DFT results

Compound & Space group & System & Functional & Remark & Result \\
\hline
tetragonal TaFeIr2 & I-4m2, no. 119 & - & DFT-PBEsol & not the ground state & mean atomic volume 13.9 Å³/atom \\
tetragonal WPtAg & P4/nmm, no. 129 & biaxial ε_∥ = -1.2%, (001) plane & TM & - & mean atomic volume 15.6 Å³/atom \\
trigonal TiNb2CN2 & P3m1, no. 156 & - & AM05 & - & mean atomic volume 10.5 Å³/atom \\
diamond-cubic Ge & - & - & WC & - & D(E) averaged from about 0.2 eV below to about 0.2 eV above E_F 0.019 states/eV per atom \\
Mg3Se2Te & I-4m2 & - & DFT-PBEsol & - & mean atomic volume 28.4 Å³/atom \\
tetragonal BaCu2As2 & P4/nmm, no. 129 & shear strain of +2.4% between the [001] and [100] directions & PET-OMAD-S (machine-learned potential) & - & softest optical mode frequency at q = 0 (negative if unstable) 38.24 cm-1 \\
orthorhombic Zr3CoAu5Al3 & Imm2, no. 44 & - & r2SCAN+rVV10 & - & E_form -0.56 eV atom⁻¹ \\
WV3C4 & Pmm2 & - & DFT (LDA) & - & E_form -0.14 eV atom⁻¹ \\
monoclinic PbZn3Hg2S5Se & Cm, no. 8 & - & DFT-PBEsol & - & θ_D from elastic constants 186.4 K \\
tetragonal RbZnAs & P4/nmm, no. 129 & - & DFT-PBEsol & without LO-TO splitting & highest Γ-point phonon frequency 210 cm-1 \\
Cs4Br3I & Cmmm & - & DFT-PBEsol & without LO-TO splitting & highest Γ-point phonon frequency 80 cm-1 \\
monoclinic Y6P3TeSe2 & C2/m, no. 12 & - & DFT-r2SCAN & - & softest optical mode frequency at q = 0 (negative if unstable) 96.05 cm-1 \\